DFT results

Ruthenium atoms randomly occupying titanium lattice sites in TiSi2 (Fddd) (Ti-site fraction 9%, overall site fraction 2.9/100) was studied in LDA on PBEsol geometries, where its density of states at the Fermi level equals 0.32 states/(eV atom).
a shorted ferroelectric capacitor with P4mm PbZr0.5Ti0.5O3(001) meeting the terminal Rh plane of RhAl(001) at both interfaces (16 cation planes thick, ending in (Zr,Ti)O2 below and PbO above, ordered alloy, CsCl-type RhAl strained to fit the film, abrupt single-domain model, polarized away from the top interface) was studied in LDA on r2SCAN+rVV10 geometries (remark: not checked against measurements; the electrode is strained by up to 5.2%; a band edge is near the Fermi level in r2SCAN+rVV10, so carriers may spill into the film), where its out-of-plane electric field in the film (negative if it opposes the polarization) equals -4.8 MV/cm.
A Ga-for-Hf substitution neighboring a Ta-for-Hf substitution (Ga_Hf–Ta_Hf) in ordered Hf0.5Zr0.5O2 (Pc) (polar orthorhombic phase, Hf and Zr in alternate (001) planes, charge -1, spin 1/2, about C1 symmetry, nucleus: Zr with 7 O at 2.08 to 2.29 Å, 3.39 Å from the atom with the most spin) was studied in r2SCAN on HSE06 geometries, where its net spin on the atom (in its Voronoi cell) equals 0.017 electrons.
Within HSE06 ΔSCF on r2SCAN+rVV10 geometries, an In atom (in C2H6In; bonded to 2 C, and to 2 S of the surface) of the adsorbed product of the step S-H* + InMe3 → S-InMe2* + CH4 on (SH + H)/Ge(100)-(2×1) (one pair per dimer, all SH on one side of the row) (coverage = 0.78/nm2) (remark: not checked against measurements; the product may have lower forms) is found to have a core-level In 3d5/2 binding-energy shift (relative to In bonded to 3 C in gaseous InMe3) of -1.17 eV.
A neutral Pb atom on Si's site in clean Si(001)-2x1 with its in-plane lattice constant changed by −1.5% (2.29 nm² supercell) was studied in rev-vdW-DF2//r2SCAN+rVV10 (remark: r2SCAN+rVV10 missed its lab check), where its segregation energy from the ninth atomic layer to the sixth atomic layer (negative if favourable) equals -0.04 eV.
Within rev-vdW-DF2, the growth of solid Ti5Si3 from vapor-phase reactants (5 TiCl4 + 13 SiH3CH3 → Ti5Si3 + 10 SiCl2↑ + 13 H2↑ + 13 CH4↑) (remark: this method missed its lab check, putting depositions too far uphill) is found to have an electronic reaction energy of 12.02 eV, a reaction free energy with each gas at 1 bar (200 °C) of 1.48 eV, a reaction free energy with each gas at 1 bar (300 °C) of -0.64 eV and a reaction free energy with each gas at 1 bar (400 °C) of -2.77 eV.
Within r2SCAN ΔSCF on r2SCAN+rVV10 geometries, a surface Hf atom (bonded to 5 O, and to O of the adsorbate; 0.8 Å below the adsorbate-free surface's top heavy atom) beside intact adsorbed H2O on pristine monoclinic HfO2(001) (coverage = 0.95/nm2) (remark: its lab check passed, but had no case like this; the surface is metastable, as it has a lower form; its calibration, in a metal, may not carry over; at best metastable, as a reacted form is lower; less sure for a transition metal in a compound) is found to have a core-level Hf 4f7/2 binding energy (from the vacuum level of the adsorbate-free surface, calibrated to one measured line) of 22.26 eV.
AlN (wurtzite), Mg content 16.7% and Zr content 16.7% of cation sites ((0001)-oriented film at -1% epitaxial strain, biaxial, one Al32Mg8Zr8N48 special quasirandom structure, uniform switching through the hexagonal layered (h-BN-type) phase) was studied in DFT-LDA (remark: the same calculation in r2SCAN+rVV10 missed its lab check; real films switch at far lower fields), where its intrinsic coercive field from the path's steepest slope (forward) equals 26.1 MV/cm and its intrinsic coercive field from the path's steepest slope (backward) equals 25.3 MV/cm.
Within harmonic transition-state theory on optB88-vdW//rev-vdW-DF2, the reaction Rh(MeCp)(chd)* → Rh(chd)* + (MeCp)* on Rh(211) precovered with 7.9 O per nm² (1.78 nm² cell, chd: 1,3-cyclohexadiene) (remark: the same calculation in rev-vdW-DF2 missed its lab check on clean surfaces' barriers; the layer rearranges into a higher form than its reference, and a lower one may exist; may be too fast, as any rise to the separated fragments isn't counted) is found to have a log10 of the reaction probability per collision from the gas (300 °C, if the layer doesn't block it) of 0.0.
PdSi (Pnma) was studied in RPBE on rescaled r2SCAN geometries, where its bulk density of states at the Fermi level equals 0.273 states/(eV atom).
Within DFT (r2SCAN), fcc Cu symmetric tilt Σ5 (210)/[001] GB with Fe solute (area per solute atom of 0.86 nm²) (remark: not checked against measurements) is found to have a free-surface segregation energy from a substitutional site in bulk Cu (negative if bound) (solute at its most stable site on either fracture surface) of -0.12 eV.
HfB2 (P6/mmm) (AlB2-type structure, in shear on (0001) along [2-1-10], other stresses relaxed) was studied in DFT (r2SCAN), where its strain energy (at 21% shear strain) equals 317.1 meV/atom, its strain energy (at 24.5% shear strain) equals 409.6 meV/atom, its strain energy (at 28% shear strain) equals 504.4 meV/atom, its strain energy (at 31.5% shear strain) equals 598.2 meV/atom and its strain energy (at 35% shear strain) equals 688.9 meV/atom.